First-principles data

With HSE, we obtain for a (001)-oriented YSeO3F surface (space group P2_1/c) (7.0 Å film) an electron affinity χ of 1.4 eV.
With vdW-DF2, we obtain for Ga3Ni2RhZr3 (space group P-62m) a near-Fermi-level density of states (DOS, window half-width ≈ 0.2 eV) of 0.599 states/eV per atom.
With r²SCAN, we obtain for MgSc3Ni2 (space group P4/mmm) a near-Fermi-level density of states (DOS, window half-width ≈ 0.4 eV) of 0.713 states/eV per atom.
Calculations on SnIn2 (space group C2/m) with r²SCAN yield a calculated band-gap energy of 0.0 eV.
Calculations on a neutral Cl-on-N antisite in MnN2Cl2 (space group C2/m) (35-atom cell) with DD-RSH-CAM (remark: not the ground state) yield a calculated widest DOS gap near the Fermi level EF of 7.354 eV, a calculated ε(lowest unoccupied) − ε(highest occupied) of 7.354 eV, a net μ_spin per cell of 37 μ_B and a highest spin magnetic moment among all atomic sites of 4.714 μ_B.
Calculations on the (110) surface of Pb5SSe4 (space group I4/m) (13.6 Å film) with HSE (remark: doubtful: it includes the strain energy of another functional's geometry) yield a surface energy per unit area of 0.2 J/m^2.
Calculations on ULa3As4 (space group Pm-3m) with r2SCAN+SOC yield a calculated band-gap energy of 0.0 eV.
Calculations on Zr-site Nb (NbZr) in TaZrO4 (space group P-1) (1 in 6) with r²SCAN yield a near-Fermi-level density of states (DOS, window half-width ≈ 0.4 eV) of 0.238 states/eV per atom.